Simulation summary

| Formula | Space group | System | Method | Remark | E_int of the pair (< 0 for attraction) [eV] |
|---|---|---|---|---|---|
| Ir8Nb2PbMg5 | P4/mmm, #123 | far configuration | DFT-r2SCAN | doubtful | 0.749 |
| Cd4Zn3SeS6 | C2 | far pair | HISS | doubtful: it includes the strain energy of another functional's geometry | -0.014 |
| VTa8N9 | R3m, #160 | far configuration | SevenNet-0 (machine-learned potential) | doubtful: the cell, or its vacuum, may be too small for this result | 0.065 |
| In7GaGeP7 | P1 | middle pair | r²SCAN+D3(BJ) | - | -0.001 |
| PbAl11Ru2 | P1, #1 | middle dopant pair | DFT-r2SCAN | doubtful: the reference from which the result counts may be unsound | -0.221 |
| Ni2CoFe5 | P2/m, #10 | far configuration | EAM (force field) | - | -0.007 |
| Rh2AuIr13 | Cm, #8 | short dopant–dopant distance | PET-MAD-S 1.6 (machine-learned potential) | - | -0.135 |
| Ni2Zr6Si5Ge | P1, #1 | middle dopant pair | HSE12s | doubtful: it includes the strain energy of another functional's geometry | 0.084 |
| Pd25Zn2Ta9 | Immm, #71 | middle dopant pair | PET-OMAD-S (machine-learned potential) | - | -0.010 |
| AlSn5Ge8Te14 | Cm | middle pair | BEEF-vdW | doubtful: it includes the strain energy of another functional's geometry | -0.151 |
| Sr2Cd11C13N26 | P-1 | close pair | optPBE-vdW | doubtful: it includes the strain energy of another functional's geometry | 0.020 |
| Ga3Al10Zn2P6As9 | P1 | close pair | DFT-PBEsol | doubtful | 0.027 |